Calculated properties

compound & symmetry & method & remark & result \\
\hline
In₄PAs₂Sb & No. 82 & LDA & - & volume 27.9 Å³/atom \\
VMnGa2 & F-43m & rSCAN & doubtful: a missing or small moment may come from starting with too little spin, or none & formation energy 0.08 eV/atom \\